optB86b-vdW predicts that monoclinic WMo2S3Se3 in Cm, monoclinic (remark: doubtful) has a mean electron mass of 0.59 m_e.

r2SCAN+D3(BJ) predicts that monoclinic HfSSe in P2_1/m, monoclinic has a mean electron mass of 0.75 m_e.

revPBE+D3(BJ)+SOC predicts that a 2D form of rhombohedral PbSiCS in R3m, rhombohedral (1 layer) (remark: doubtful: the differences between the cells may be largely numerical noise or rounding) has a mean electron mass of 0.24 m_e.

LAK gives tetragonal Hf2GeSiO8 in I-4, tetragonal a mean electron mass of 1.43 m_e.

r2SCAN+rVV10 gives monoclinic Mg4Zn3O7 in C2/m, monoclinic a mean electron mass of 0.31 m_e.

PBE+D3(BJ) gives orthorhombic Bi2PCl2I in Pmn2_1, orthorhombic a mean electron mass of 0.51 m_e.

DFT (PBEsol) predicts that tetragonal Bi2Cl5F in I4/mmm, tetragonal has a mean electron mass of 0.16 m_e.

DFT (PBEsol) predicts that tetragonal Al4SbAs2P in P-42m, tetragonal has a mean electron mass of 0.18 m_e.

DFT (PBEsol) gives La2YNbO7 in Ama2 (remark: doubtful) a mean electron mass of 1.79 m_e.

vdW-DF-cx predicts that gamma-gallium selenide in R3m, rhombohedral has a mean electron mass of 0.12 m_e. Experimentally, GaSe (phase not stated) has an electron mass of 0.5 m_e (in the basal plane, indirect-gap conduction band minimum).

PBE+D3(BJ) gives orthorhombic Sb2SSeI2 in Pmc2_1, orthorhombic a mean electron mass of 0.31 m_e.

PBE+D3(BJ) gives HfZrS4 in C2/m (remark: doubtful) a mean electron mass of 0.58 m_e.